Calculations on CaY2Ru [P4/mmm] with PET-MAD-S 1.6 (machine-learned potential) yield a lowest Γ-point phonon frequency excluding acoustic modes (imaginary reported as negative) of 70.46 cm⁻¹.
With HISS+SOC, we obtain for BiAs3Se6 [P21/m] a calculated E_g of 0.92 eV.